[r2SCAN] TlSO3Cl (R-3m, #166): distance to the next valence band = 0.02 eV
[r2SCAN+rVV10] NaBa2AcTe4 (P2/m, #10): distance to the next valence band = 0.00 eV
[r2SCAN] K2LiVO4 (Cmc21, #36): distance to the next valence band = 0.00 eV
[r2SCAN] KTm2Cu3Se5 (Cmcm, #63): distance to the next valence band = 0.07 eV
[r2SCAN+rVV10] CN3SO2F3 (P21/c, #14): distance to the next valence band = 0.00 eV
[r2SCAN] CsRbGeO2S (C2/m, #12): distance to the next valence band = 0.10 eV
[r2SCAN+rVV10] Ag2BeSnSe4 (I-4): distance to the next valence band = 0.12 eV
[r2SCAN] BaZnF4 (I4/mcm, #140): distance to the next valence band = 0.00 eV
[r2SCAN+rVV10] C11H21NO4 (P21, #4): distance to the next valence band = 0.00 eV
[r2SCAN] SrCaLaSbO6 (P-1, #2): distance to the next valence band = 0.04 eV
[r2SCAN+rVV10] CdAs2 (Pna21): distance to the next valence band = 0.00 eV
[r2SCAN] Sr3WN4 (Pmn21): distance to the next valence band = 0.06 eV
[r2SCAN+rVV10] CsRbGeI4 (I4mm, #107): distance to the next valence band = 1.11 eV
[r2SCAN] FrLiSnF6 (P312, #149): distance to the next valence band = 0.13 eV
[r2SCAN] CaAlIO6 (P-31c, #163): distance to the next valence band = 0.00 eV
[r2SCAN+rVV10] Na2TbDyTe4 (P2/m, #10): distance to the next valence band = 0.00 eV
[r2SCAN] AcIn(PO4)2 (P-3, #147): distance to the next valence band = 0.00 eV
[r2SCAN+rVV10] Ca4BiSbS (I4mm, #107): distance to the next valence band = 0.15 eV
[r2SCAN+rVV10] K2SrCdSb2 (Pmc21, #26): distance to the next valence band = 0.00 eV
[r2SCAN+rVV10] Ag2AuInBr6 (R3, #146): distance to the next valence band = 0.00 eV
[r2SCAN+rVV10] C7H9NO (Pc, #7): distance to the next valence band = 0.00 eV
[r2SCAN] Ca2LaAgS4 (P2/m, #10): distance to the next valence band = 0.00 eV
[r2SCAN+rVV10] RbGe3As3 (Pnma, #62): distance to the next valence band = 0.00 eV
[r2SCAN+rVV10] HgCd3Se4 (Pmn21, #31): distance to the next valence band = 0.00 eV